DFT results

O-vacancy defect near the interface of an amorphous Y2O3 film on amorphous SiO2, 3.0 Å into the amorphous SiO2 from interface 1, at a site bonded to 2 Si
functional: HISS
remark: one site in one model; a nearby site is lower; a lower state of another sort isn't counted; includes a wider rearrangement of the stack; not converged with the cell's size; the same calculation in HSE06 missed its lab check
transition level above valence band of amorphous Y2O3 (+2/0): 2.36 eV